Computed values

- the reaction TaNCl2* → TaNCl* + Cl* on N-terminated ε-TaN(10-11): r²SCAN+rVV10//rev-vdW-DF2 (remark: the same calculation in rev-vdW-DF2 missed its lab check; no saddle, as the path falls straight to the products) ΔE_max of the proposed path vs. adsorbed reactant 0.42 eV
- one Rh atom on free-standing graphene with a four-atom hole (one C and its three neighbours) whose 6 rim atoms each carry one H, where it lands, in a periodic sheet of 74 atoms: r²SCAN+rVV10 work function of the atom-bearing side 4.24 eV
- the reaction Rh(cyclo[CCHCHCHCH])(CH2CHCHCH2)* → Rh(CH2CHCHCH2)* + cyclo[CCHCHCHCH]* on Rh(211): RPBE//rev-vdW-DF2 (remark: this method puts whole depositions too far uphill) energy of reaction with all species adsorbed separately 0.02 eV
- amorphous 2:1:2 indium-gallium-zinc oxide, O atom (bonded to 1 Ga and 2 Zn at 1.80 to 2.01 Å), non-defective cell, melt-quench realization 3: r2SCAN (remark: such values missed their lab check; a learned potential made the glass; the sign means little, as η is near 1) nuclear quadrupole coupling constant C_Q of ¹⁷O 3.22 MHz, asymmetry parameter η of the electric field gradient tensor 0.94
- amorphous 1:4:1 indium-gallium-zinc oxide, O atom (of a hydroxyl; neighbours Ga at 1.86 Å (which has 4 O), In at 2.11 Å (5 O); H at 0.994 Å; 0.99 Å from the defect) at interstitial H (charge -1; as a hydroxyl; nearest metals Ga at 2.4 Å, In at 2.4 Å, Ga at 2.6 Å, Ga at 2.7 Å and Ga at 3.3 Å): r2SCAN (remark: not checked against measurements; a learned potential made the glass; metals trap two of the electrons, and in HSE06 such forms are almost never as stable as charge +1; includes a lasting rearrangement of the glass; without the cell's charged background, about 0.2 eV higher per unit of positive charge; with the core hole its sign may differ) initial-state contribution to the O 1s binding energy shift from the average over O atoms in the defect-free film 0.82 eV, initial-state O 1s core-level binding energy shift relative to the same atom in the defect-free structure 1.57 eV
- dissociation of adsorbed OH into adsorbed H and O on Si-terminated CoSi2(111): rev-vdW-DF2 (remark: not checked against measurements) energy of reaction with all species adsorbed separately 0.22 eV
- vapor-phase oxidative addition of HCl at the metal center of Ru(dmbd)(CO)2 leading to RuH(dmbd)Cl(CO)2, dmbd: 2,3-dimethylbutadiene: ωB97X-D3(BJ) entropy of the singlet transition state for step 2 of 2 relative to the separated reactants at 298 K and 1 bar -152.8 J/(mol K), zero-point correction to the barrier measured from the separated reactants for step 2 of 2 on the singlet pathway 1.6 kJ/mol
- monoclinic ZrO2, Va_O–Cl_O, charge -2, spin 1/2, on the O site with 4 Zr at a mean 2.21 Å and the O site with 3 Zr at a mean 2.09 Å, about C1 symmetry, nucleus: Cl with 3 Zr at 2.41 to 2.59 Å and 3 O at 2.67 to 2.73 Å, part of the defect, 4.38 Å from the atom with the most spin: PBEsol on HSE06 geometries eQV_zz/h for ³⁵Cl 8.64 MHz, atomic spin population (Voronoi partitioning) 0.011 electrons
- Mg substituting for one Pt atom at a depth of 1.0 Å in Si-terminated PtSi(011), lattice parameters b < a < c, Mg moves off the lattice site on relaxation: rev-vdW-DF2 (remark: this method missed its lab check on pure metals) formation energy of substitutional Mg on the Pt site (referenced to the elemental solids) 0.62 eV, energy of segregation from the corresponding site 4.0 Å deep to this site (negative if favorable) -0.92 eV
- one N atom replacing one O atom in a-InGaZnO4 cooled at a rate of 3 K ps⁻¹, at the oxygen site whose three bonds to gallium measured 1.89, 1.89 and 1.92 Å before defect formation: HSE06 (remark: a learned potential made the glass; not checked against measurements, and a related check on crystals missed; the RPA puts such levels lower in energy; one site in one model; includes a lasting rearrangement of the glass) (+1/-1) thermodynamic transition level below the conduction band edge 0.79 eV
- monolayer GaS on a polar monolayer of CuInP2S6, √3×√3 on 1×1 cells, rotated by 30°, the polar layer strained to fit, as the polar layer's dipole switches from away from GaS to toward it: HSE06-D3(BJ) on r²SCAN+rVV10 geometries (remark: not checked against measurements) shift of the electrostatic potential in the vacuum above relative to that in the vacuum below 1.087 V
- gas-phase dissociative ionization e⁻ + dmp → CH2NMe2 + C2H4⁺ + 2 e⁻, parent molecule: 3-dimethylaminopropyl radical: CCSD(T)//ωB97X-D3(BJ) (remark: not checked against measurements) thermodynamic threshold energy at 0 K 11.07 eV